{"compound": "Sc3TiO6", "space_group": "P-1, #2", "method": "r2SCAN+U", "modulus of elasticity in shear [GPa]": 68.3, "Young's modulus [GPa]": 183, "Poisson ratio": 0.34, "crystallographic density Dx [g/cm³]": 3.96, "bulk modulus B [GPa]": 184, "universal anisotropy": 0.28}
{"compound": "CsUTe2", "space_group": "P63/mmc", "method": "r2SCAN+rVV10", "electric field gradient (EFG) Vzz at cesium nuclei [×10²¹ V/m²]": -9.51, "quadrupole asymmetry parameter for cesium": 0.00, "absolute value of eQV_zz/h at the cesium nucleus [MHz]": 0.789, "highest Cs NQR frequency [MHz]": 0.169, "electric field gradient (EFG) Vzz at tellurium nuclei [×10²¹ V/m²]": -0.104, "quadrupole asymmetry parameter for tellurium": 0.00}
{"compound": "KP3O8", "space_group": "P-3, #147", "method": "r²SCAN", "P–O nearest-neighbor distance [Å]": 1.48, "K–O nearest-neighbor distance [Å]": 2.86}
{"compound": "Ca2Ni3ZnAs4", "space_group": "P-4m2, #115", "method": "r²SCAN", "bulk modulus B0 [GPa]": 98}
{"compound": "Ba8RhIn2", "space_group": "C2/m, #12", "method": "r²SCAN", "mean atoms-in-molecules (AIM) basin volume for Ba [Å^3]": 37.3, "mean atoms-in-molecules (AIM) basin volume for Rh [Å^3]": 48.5, "mean atoms-in-molecules (AIM) basin volume for In [Å^3]": 63.1}
{"compound": "NiPt3", "space_group": "Pmmn", "method": "r²SCAN", "(ρλ)_max (worst transport axis) [×10⁻¹⁶ Ω m²]": 10.4, "degree of spin polarization of the current [%]": -1}
{"compound": "Rb2SrCdBr6", "space_group": "P2_1/c, #14", "method": "r2SCAN+rVV10", "E_above_hull [meV atom⁻¹]": 33, "cohesive energy of the solid [eV atom⁻¹]": 3.22, "crystallographic density Dx [g/cm³]": 4.10}
{"compound": "MnInSn2Se5", "space_group": "Cmc21", "method": "r2SCAN+rVV10", "magnetic moment per atom [μB per atom]": 0.4}
{"compound": "Na2PbTcCl8", "space_group": "P2/m", "method": "r2SCAN+rVV10", "magnetic moment per atom [μB per atom]": 0.0}
{"compound": "Ba5Ag3", "space_group": "I4/mcm, #140", "method": "r²SCAN", "density of states at the Fermi energy [per eV per atom]": 0.76}
{"compound": "Hf3Pd12Zn", "space_group": "P4/mmm", "method": "r²SCAN", "bulk modulus B0 [GPa]": 184}
{"compound": "CaZrRh2", "space_group": "P4/mmm", "method": "r²SCAN", "energy width ΔE of the hyperbolic window [eV]": 0.00, "mean imaginary part of the interband dielectric function from 800 to 2500 nm": 39}
{"compound": "ordered La3AsTe0.5S1.5", "space_group": "C2/m, #12", "method": "r2SCAN+rVV10", "DOS at EF with SOC [per eV per atom]": 0.41}
{"compound": "Mg3Pt4Sn", "space_group": "I4/mmm, #139", "method": "r²SCAN", "mean atoms-in-molecules (AIM) basin volume for Mg [Å^3]": 5.2, "mean atoms-in-molecules (AIM) basin volume for Pt [Å^3]": 24.2, "mean atoms-in-molecules (AIM) basin volume for Sn [Å^3]": 16.2}
{"compound": "LaIn", "space_group": "Cmcm, #63", "method": "r²SCAN", "mean imaginary part of the interband dielectric function from 800 to 2500 nm": 26}
{"compound": "C2H4O", "space_group": "P2_1/c, #14", "method": "r2SCAN+rVV10", "bulk modulus B0 [GPa]": 12}
{"compound": "ordered CdTe0.75Se0.25", "space_group": "R3m, #160", "method": "r2SCAN+rVV10", "CBM effective mass [m₀]": 0.11}
{"compound": "Bi3Te4O10Cl5", "space_group": "C2/m, #12", "method": "r2SCAN+rVV10", "b-axis hole effective mass [m₀]": 0.77}
{"compound": "CaScPt2", "space_group": "P4/mmm, #123", "method": "r²SCAN", "imaginary dielectric function ε2 (interband only) at 3 eV": 4.4, "imaginary dielectric function ε2 (interband only) at 5 eV": 12}
{"compound": "γ-brass Rh2Zn11", "method": "r²SCAN", "formation energy per atom [eV atom⁻¹]": -0.3}
{"compound": "Hf2AlGe3", "space_group": "Amm2, #38", "method": "r²SCAN", "lightness in the CIE L*a*b* color space": 77, "CIE 1976 a* coordinate": -1, "CIELAB yellow-blue coordinate b*": 0.00, "CIELAB chroma C*": 1}
{"compound": "RbPbI2F", "space_group": "P4/mmm, #123", "method": "r2SCAN+rVV10", "CBM effective mass [m₀]": 0.23}
{"compound": "CsLaIn2Br6", "space_group": "R3", "method": "r2SCAN+rVV10 shifted to the HSE06 gap", "direct-transition absorption onset at α = 1 × 10⁴ cm⁻¹ [eV]": 4.07, "computed absorption edge offset above Eg [eV]": 0.26, "direct-transition absorption onset at α = 10 × 10⁴ cm⁻¹ [eV]": 4.21, "absorption coefficient at 589 nm from direct transitions [per μm]": 0.00, "ideal solar cell efficiency for a 0.5 μm thick absorber with direct absorption only [%]": 0.0}
{"compound": "TlCr3O8", "space_group": "P-3, #147", "method": "r2SCAN+U shifted to the HSE06 gap", "ordinary-ray index of refraction at a wavelength of 589 nm": 2.38, "refractive index along the c axis at 589 nm": 2.32}